Computed values

1. amorphous form of InGaZnO4, Zn atom (bonded to 4 O; 3.31 Å from the defect) at an O vacancy (charge 0; the missing O was bonded to 2 Ga and 1 Zn; nearest metals In at 2.1 Å, Zn at 2.1 Å, Ga at 2.2 Å, Ga at 2.9 Å and In at 3.2 Å): LAK on r2SCAN geometries (remark: such values missed their lab check; a learned potential made the glass) zinc-67 quadrupolar coupling C_Q 24.2 MHz
2. α-cristobalite SiO2(101) surface with a coverage of 4.9 F/nm², etch step (*O)SiF3 + COF2(g) → *OCOF + SiF4(g) (COF2 breaking the last Si-O back bond; once the site has reacted with 2 HF), periodic slab with a lateral area of 1.63 nm²: r2SCAN+rVV10 shift in the out-of-plane dipole per cell relative to the pre-step surface (positive toward vacuum, after reaction and loss of any volatile product) -0.24 e Å